Simulation summary

wurtzite Ga0.75Sc0.25N alloyed with Lu at 12.5% of the cation sites, stress-free, one quasi-random Ga30Sc12Lu6N48 cell, lowest unconstrained path found for polarization reversal in 48 formula units
functional: r2SCAN+rVV10
remark: not checked against measurements
switching barrier E_b: 72.8 meV per formula unit